DFT results

GGA-PBEsol predicts that cubic NbZrPb2O6 (space group Fm-3m) has a mean density of states in a window of roughly ±0.2 eV centred on EF of 0.387 states/eV per atom.
GGA-PBEsol predicts that cubic InCo2Sb (space group Fm-3m) (4 GPa) has a mean density of states in a window of roughly ±0.2 eV centred on EF of 0.925 states/eV per atom, a mean Fermi speed of 2.274 10⁵ m/s, a spin polarisation in the vicinity of the Fermi level of -61.59 % and a largest atomic spin magnetic moment of 0.678 μB.